First-principles data

crystal & space group & case & measured & method & formation energy from the elements [eV/atom] \\
\hline
AlGe2O7Tb & P2_1/c & - & - & r2SCAN+rVV10 & -2.7 \\
LaTe3 & Cmcm & - & - & rev-vdW-DF2 & -1.1 \\
La2MgNiO6 & R-3 & - & - & r2SCAN+rVV10 & -2.9 \\
SbSiTe3 & R-3 & - & - & HSE06 & -0.1 \\
Cd2CuInSe4 & I-42m & - & - & r²SCAN & -0.7 \\
CdSb2Zn & P2_12_12_1 & - & - & r²SCAN & -0.1 \\
AlCu2Ni3 & P-3m1 & - & - & r²SCAN & -0.2 \\
La7LuO48Sb8Ti8 & P312 & - & - & HSE06 & -2.7 \\
PZr3 & P4_2/n & - & - & PBEsol & -0.9 \\
BiGaO4 & Cmmm & - & - & HSE06 & -1.2 \\
famatinite-type As4GaIn3 & I-42m & - & - & r2SCAN+rVV10 & -0.4 \\
InS & P6_3/mmc & - & InS (Pnnm): formation enthalpy = -138.1 kJ/mol (298.15 K) & r2SCAN+rVV10 & -0.7 \\
CCdN2 & R-3m & - & - & r2SCAN+rVV10 & -0.1 \\
antifluorite Li2Te & Fm-3m & no spin & Li2Te (Fm-3m): formation enthalpy = -85 kcal/mol (298 K) & r2SCAN+rVV10 & -1.2 \\
GeTi & Pnma & - & - & r2SCAN+rVV10 & -0.7 \\
Ti8BC7 & Fm-3m & - & - & r²SCAN & -0.9 \\
LaMgPdSi2 & P4/nmm & - & - & r2SCAN+rVV10 & -0.8 \\
Ca8O & Fm-3m & no spin & - & r²SCAN & -0.6 \\
BaLa4O6 & Cmcm & - & - & r²SCAN & -3.2 \\
IrTi & Cmmm & - & - & r²SCAN & -1.0 \\
AlInNa2S4 & I-4 & - & - & r2SCAN+rVV10 & -1.2 \\
Fe4HfMn & F-43m & - & - & r²SCAN & -0.1 \\
EuInN & P4/nmm & - & - & r²SCAN & -0.8 \\
cubic LaMn7O12 & - & - & - & r²SCAN & -2.3 \\
C4K2N4Pt & Pccn & - & - & r2SCAN+rVV10 & -0.3 \\
BiCdNa & Pnma & - & - & r2SCAN+rVV10 & -0.3 \\
AlCuSeTe & Cc & - & - & HSE06+D3 & -0.6 \\
KLaO4Zr & P4/nmm & - & - & r2SCAN+rVV10 & -3.4 \\
Ba2HfO4 & I4/mmm & - & - & r2SCAN+rVV10 & -3.5 \\
GaMgZn & Pnma & - & - & r²SCAN & -0.1 \\
CTaV2 & P4/nmm & - & - & r²SCAN & -0.4 \\
Cu2MgS4Si & Pmn2_1 & - & - & r2SCAN+rVV10 & -0.8 \\